Calculated properties

Calculations on the 24 Zn atoms in amorphous InGaZnO4 (defect-free, quenched sample 7) with r2SCAN with semicore states (remark: such values missed their lab check; a learned potential made the glass) yield a ⁶⁷Zn C_Q magnitude averaged over all sites of 21.8 MHz, an average absolute nuclear quadrupole coupling constant (C_Q) of ⁶⁷Zn for the 17 sites with 4-fold oxygen coordination of 22.5 MHz and an average absolute nuclear quadrupole coupling constant (C_Q) of ⁶⁷Zn for the 5 sites with 5-fold oxygen coordination of 20.3 MHz.